{"formula": "pristine Cu(111)", "case": "reaction [C4H9S]* + Ru(tmm)(CO)3 → [C4H9S]Ru(tmm)(CO)2* + CO (Ru(tmm)(CO)3 = tricarbonyl(trimethylenemethane)ruthenium) at a full inhibitor layer of butanethiol (bound by BuSH → C4H9S* + ½ H2; 6.1 per nm²), less one molecule per cell,, surface cell area 1.48 nm², p = 10 Pa", "xc": "transition-state theory on rev-vdW-DF2//r²SCAN+rVV10", "remark": "not checked against measurements; a higher saddle may lie on the way; from a constrained structure, not a true saddle; with estimated vibrations", "log10 of the net rate per site in s⁻¹, ignoring competing reactions (150 °C)": -33.2, "log10 of the net rate per site in s⁻¹, ignoring competing reactions (250 °C)": -27.1, "log10 of the net rate per site in s⁻¹, ignoring competing reactions (350 °C)": -22.9}
{"formula": "H/O/TiN(111) with a full O layer on the next-layer N sites and an H:O ratio of 1:3, H sitting on O", "case": "reaction Ru(tmm)(CO)3 → Ru(tmm)(CO)2* + CO (Ru(tmm)(CO)3 = tricarbonyl(trimethylenemethane)ruthenium) at a full inhibitor layer of 3-hexyne (bound by hexyne + H* → C6H11*; 3.1 per nm²), simulation cell cross-section 1.62 nm²", "xc": "optB88-vdW//r²SCAN+rVV10", "remark": "not checked against measurements; from a constrained structure, not a true saddle", "transition-state energy (relative to the separated reactants) [eV]": 5.27, "activation barrier (from the adsorbed state) [eV]": 5.81, "shift of the transition-state energy by the inhibitor (inhibited less uninhibited surface, each at its best site) [eV]": 4.36}
{"formula": "model SiOCH: methylated a-SiO₂, 2.8 Si-CH₃ nm⁻², 1.4 OH nm⁻²", "case": "reaction [C7H17NO2Si]H* + Ru(EtCp)2 → [C7H17NO2Si]Ru(EtCp)* + EtCpH (Ru(EtCp)2 = bis(ethylcyclopentadienyl)ruthenium) at a full inhibitor layer of (3-aminopropyl)triethoxysilane (bound by APTES + H* → SiC7H18NO2* + C2H6O; 0.7 per nm²), surface cell area 1.45 nm², p = 10 Pa", "xc": "transition-state theory on optB88-vdW//r²SCAN+rVV10", "remark": "not checked against measurements; an unconfirmed saddle; one patch of a glass that a learned potential made; the separated products may be too high; the slab may have a lower form; with estimated vibrations", "log10 of the net rate per site in s⁻¹, ignoring competing reactions (150 °C)": -18.1, "log10 of the net rate per site in s⁻¹, ignoring competing reactions (250 °C)": -13.8, "log10 of the net rate per site in s⁻¹, ignoring competing reactions (350 °C)": -10.9}
{"formula": "bare W(110)", "case": "reaction Hf(NMe2)4 → C8H23HfN4* + H* (by C-H scission; Hf(NMe2)4 = tetrakis(dimethylamido)hafnium) at a full inhibitor layer of (3-aminopropyl)triethoxysilane (bound by APTES → SiC7H18NO2* + C2H5O*; 1.3 per nm²), less one molecule per cell,, 1.48 nm² cell", "xc": "optB88-vdW//r²SCAN+rVV10", "remark": "not checked against measurements; an unconfirmed saddle", "transition-state energy (relative to the separated reactants) [eV]": -1.52, "activation barrier (from the adsorbed state) [eV]": 0.66, "shift of the transition-state energy by the inhibitor (inhibited less uninhibited surface, each at its best site) [eV]": 1.40}
{"formula": "OH-terminated a-MoO₃ (4.1 OH/nm²) as a model for molybdenum native oxide", "case": "reaction O-H* + Ru(tmm)(CO)3 → O-Ru(CO)3(tmm·H)* (Ru(tmm)(CO)3 = tricarbonyl(trimethylenemethane)ruthenium) at a full inhibitor layer of aniline (bound by aniline + OH* → C6H6N* + H2O; 2.7 per nm²), less one molecule per cell,, surface cell area 1.46 nm², p = 10 Pa", "xc": "transition-state theory on rev-vdW-DF2//r²SCAN+rVV10", "remark": "not checked against measurements; a structure isn't fully relaxed; from a constrained structure, not a true saddle; one patch of a glass that a learned potential made; the product can fall back, so it assumes a further step that takes 1 s; with estimated vibrations", "log10 of the net rate per site in s⁻¹, ignoring competing reactions (150 °C)": -11.1, "log10 of the net rate per site in s⁻¹, ignoring competing reactions (250 °C)": -11.6, "log10 of the net rate per site in s⁻¹, ignoring competing reactions (350 °C)": -11.9}
{"formula": "amorphous HfO₂ with 6.7 OH/nm²", "case": "reaction InCp → In* + C5H5* (InCp = (cyclopentadienyl)indium), surface cell area 1.19 nm², p = 10 Pa", "xc": "transition-state theory on HSE06-D3(BJ)//r²SCAN+rVV10", "remark": "r2SCAN+rVV10 missed its lab check on sticking probabilities; one patch of a glass that a learned potential made; the product can fall back, so it assumes a further step that takes 1 s; with estimated vibrations", "log10 of the net rate per site in s⁻¹, ignoring competing reactions (150 °C)": -6.2, "log10 of the net rate per site in s⁻¹, ignoring competing reactions (250 °C)": -7.5, "log10 of the net rate per site in s⁻¹, ignoring competing reactions (350 °C)": -8.4, "log10 of the net rate per site in s⁻¹, ignoring competing reactions (450 °C)": -9.0}
{"formula": "pristine Mo(110)", "case": "Mo(CO)6 adsorbed on a full inhibitor layer of octylphosphonic acid (bound by OctPO3H2 → PC8H18O3* + ½ H2; 5.9 per nm²), surface cell area 1.54 nm², p = 10 Pa", "xc": "transition-state theory on optB88-vdW//r²SCAN+rVV10", "remark": "not checked against measurements; with estimated vibrations", "log10 of the equilibrium fractional coverage by the intact molecule, ignoring reactions (250 °C)": -8.7}
{"formula": "pristine Ru(0001)", "case": "reaction [C3H3N2]* + Ru(tmm)(CO)3 → [C3H3N2]Ru(tmm)(CO)2* + CO (Ru(tmm)(CO)3 = tricarbonyl(trimethylenemethane)ruthenium) at a full inhibitor layer of imidazole (bound by imidazole → C3H3N2* + ½ H2; 4.4 per nm²), less one molecule per cell,, simulation cell cross-section 1.57 nm²", "xc": "r²SCAN+rVV10", "remark": "not checked against measurements; from a constrained structure, not a true saddle; other bonds change too; the top may be a constrained point on the way into the layer", "transition-state energy (relative to the separated reactants) [eV]": 1.09, "activation barrier (from the adsorbed state) [eV]": 1.91}
{"formula": "a-WO₃ with 4.1 OH/nm² (W native oxide model)", "case": "H2 adsorbed on a full inhibitor layer of ethanol (bound by EtOH + OH* → C2H5O* + H2O; 3.4 per nm²), simulation cell cross-section 1.46 nm²", "xc": "HSE06-D3(BJ)//r²SCAN+rVV10", "remark": "r2SCAN+rVV10 missed its lab check on layers' densities and losses; one patch of a glass that a learned potential made", "molecular adsorption energy (negative if bound) [eV]": -0.12}
{"formula": "hydroxylated monoclinic ZrO2(-111), with 4.5 bridging OH per nm²", "case": "tetrakis(dimethylamido)zirconium adsorbed on a full inhibitor layer of butanethiol (bound by BuSH + OH* → C4H9S* + H2O; 3.0 per nm²), less one molecule per cell,, 1.33 nm² cell", "xc": "r²SCAN+rVV10", "remark": "it binds more strongly between the inhibitors", "shortest distance from the molecule's N to the surface's Zr [Å]": 2.45, "shortest distance from the molecule's Zr to an inhibitor's S [Å]": 2.64, "height of the precursor's Zr above the undisturbed layer's top heavy atom [Å]": -1.7, "net Bader charge of the adsorbed molecule [e]": 0.02}
{"formula": "F-terminated amorphous Al₂O₃ (7.2 F nm⁻²)", "case": "(1-ethyl-1,4-cyclohexadiene)(ethylbenzene)ruthenium adsorbed, simulation cell cross-section 1.11 nm²", "xc": "r²SCAN+rVV10", "remark": "not checked against measurements; one patch of a glass that a learned potential made; the slab has a lower form", "molecular adsorption energy (negative if bound) [eV]": -1.46}
{"formula": "wurtzite CoO(0001) with 5.7 bridging OH per nm² (a model of cobalt's native oxide), carrying the product of RuCp2 → C10H9Ru* + H* (by C-H scission, and then H2O leaves to the gas, taking the surface's OH with it)", "case": "reaction Ru(C5H5)(C5H4)* + H2 → RuH(C5H4)* + CpH, simulation cell cross-section 1.40 nm²", "xc": "HSE06-D3(BJ)//r²SCAN+rVV10", "remark": "not checked against measurements; the precursor's own reaction is doubtful", "activation barrier (from the adsorbed state) [eV]": 2.02, "transition-state energy (relative to the separated reactants) [eV]": 1.89, "reaction energy (from the separated reactants to the adsorbed products) [eV]": 1.76, "reaction energy (from the separated reactants to the separated products) [eV]": 2.86, "desorption energy of the gaseous product [eV]": 1.09}
{"formula": "hydroxylated wurtzite ZnO(0001) (5.6 bridging OH/nm²)", "case": "reaction MoCl5 → MoCl4* + Cl* at a full inhibitor layer of aniline (bound by aniline + OH* → C6H6N* + H2O; 4.9 per nm²), surface cell area 1.44 nm², p = 10 Pa", "xc": "transition-state theory on optB88-vdW//r²SCAN+rVV10", "remark": "not checked against measurements; a structure isn't fully relaxed; from a constrained structure, not a true saddle; the adsorbed precursor is ionized, so this holds only at about one per cell; the final products' energy is unknown; the polar slab has an unscreened field; with estimated vibrations", "log10 of the net rate per site in s⁻¹, ignoring competing reactions (250 °C)": -60.6, "log10 of the net rate per site in s⁻¹, ignoring competing reactions (400 °C)": -47.3, "log10 of the net rate per site in s⁻¹, ignoring competing reactions (550 °C)": -38.8}
{"formula": "bare C54 TiSi₂(001) surface", "case": "reaction C2H5O* → C2H5* + O* at a full inhibitor layer of ethanol (bound by EtOH → C2H5O* + H*; 5.1 per nm²), simulation cell cross-section 1.57 nm²", "xc": "r²SCAN+rVV10", "remark": "this method missed its lab check on layers' densities and losses; other bonds change too; the products may lie far above their lowest places; the slab has a lower form", "reaction energy (to the adsorbed products) [eV]": 0.13}
{"formula": "amorphous Si3N4 with 4.3 NH2 and 4.3 NH per nm²", "case": "Mo(CO)6 adsorbed on a full inhibitor layer of octylphosphonic acid (bound by OctPO3H2 + NH2* → PC8H18O3* + NH3; 4.3 per nm²), less one molecule per cell,, 1.16 nm² cell", "xc": "ωB97M-V//r²SCAN+rVV10", "remark": "not checked against measurements; one patch of a glass that a learned potential made; the reference layer relaxed to a lower form; the slab has a lower form", "molecular adsorption energy (negative if bound) [eV]": -0.54}
{"formula": "bare NiAl(110) surface", "case": "reaction Hf(NMe2)4 → C8H23HfN4* + H* (by C-H scission; Hf(NMe2)4 = tetrakis(dimethylamido)hafnium) at a full inhibitor layer of butanethiol (bound by BuSH → C4H9S* + ½ H2; 6.5 per nm²), less one molecule per cell,, surface cell area 0.92 nm², p = 10 Pa", "xc": "transition-state theory on optB88-vdW//r²SCAN+rVV10", "remark": "not checked against measurements; a lower path may exist; a surface atom is drawn up, over an unknown barrier; from a constrained structure, not a true saddle; the reference layer relaxed to a lower form; with estimated vibrations", "log10 of the rate constant of the reaction from the adsorbed state in s⁻¹ (250 °C)": -33.6}
{"formula": "disordered RuO₂/Ru(0001) with 3.8 OH nm⁻², a stand-in for ruthenium's native oxide", "case": "reaction O-H* + Ti(NMe2)4 → O-Ti(NMe2)3* + HNMe2 (Ti(NMe2)4 = tetrakis(dimethylamido)titanium), surface cell area 1.57 nm², p = 10 Pa", "xc": "transition-state theory on optB88-vdW//r²SCAN+rVV10", "remark": "r2SCAN+rVV10 missed its lab check on sticking probabilities; a structure isn't fully relaxed; includes a change of the surface's moments; includes a rearrangement of the surface; its electronic state is in doubt; one patch of a glass that a learned potential made", "log10 of the net rate per site in s⁻¹, ignoring competing reactions (150 °C)": 4.2, "log10 of the net rate per site in s⁻¹, ignoring competing reactions (250 °C)": 4.2, "log10 of the net rate per site in s⁻¹, ignoring competing reactions (350 °C)": 4.1, "log10 of the net rate per site in s⁻¹, ignoring competing reactions (450 °C)": 4.1}
{"formula": "Si₀.₅Ge₀.₅(100) surface with each dimer's Si bearing OH and its Ge bearing H, on alternate sides of the dimer row", "case": "reaction O-H* + MoCl5 → O-MoCl4* + HCl, surface cell area 1.22 nm², p = 10 Pa", "xc": "transition-state theory on r²SCAN+rVV10", "remark": "not checked against measurements; one random arrangement of the alloy", "Arrhenius activation energy of desorption of the gaseous product (250 °C) [eV]": 0.28, "log10 of the prefactor of desorption of the gaseous product in s⁻¹ (250 °C)": 15.5, "log10 of the rate constant of desorption of the gaseous product in s⁻¹ (250 °C)": 12.9}
{"formula": "Si(100)-(2×1) surface with one OH and one H per dimer and all OH groups aligned on one side of the row", "case": "reaction O-[C3H9Si]* + HfCl4 → O-HfCl3* + [C3H9Si]Cl at a full inhibitor layer of (dimethylamino)trimethylsilane (bound by SiMe3(NMe2) + H* → SiC3H9* + C2H7N; 3.4 per nm²), less one molecule per cell,, surface cell area 1.18 nm², p = 10 Pa", "xc": "transition-state theory on ωB97M-V//r²SCAN+rVV10", "remark": "not checked against measurements; with estimated vibrations", "log10 of the rate constant of the reaction from the adsorbed state in s⁻¹ (250 °C)": -8.1}
{"formula": "hydroxylated (0001) face of hexagonal La₂O₃ at an areal OH density of 10.0 nm⁻²", "case": "HfCl4 adsorbed on a full inhibitor layer of butanethiol (bound by BuSH + OH* → C4H9S* + H2O; 5.8 per nm²), surface cell area 1.20 nm², p = 10 Pa", "xc": "transition-state theory on ωB97M-V//r²SCAN+rVV10", "remark": "not checked against measurements; the slab has a lower form; the surface has many forms, and lower ones may exist; with estimated vibrations", "log10 of the equilibrium fractional coverage by the intact molecule, ignoring reactions (250 °C)": -9.7}
{"formula": "bare CoSi2(111), ending in a Si-Co-Si trilayer", "case": "MoCl5 adsorbed, 1.10 nm² cell", "xc": "r²SCAN+rVV10", "remark": "a lower, reacted state exists", "shortest distance from the molecule's Cl to the surface's Si [Å]": 2.23, "shortest distance from the molecule's Mo to the surface's Si [Å]": 2.62, "shortest distance from the molecule's Cl to the surface's Co [Å]": 2.43, "elongation of the molecule's most stretched Mo-Cl bond on adsorption [%]": 14, "net Bader charge of the adsorbed molecule [e]": -1.56}